| Crystal | Case | Method | Remark | Marcus capture barrier (hole capture at charge -1) [eV] |
|---|---|---|---|---|
| AlN (aluminum nitride) | carbon on the nitrogen site, spin-polarized, total moment 1 μB at charge state 0 and 0 μB at charge state -1 | DD-r2SCAN | this level is far from its measurements; such barriers missed their lab check, and real ones can be far lower | 0.58 |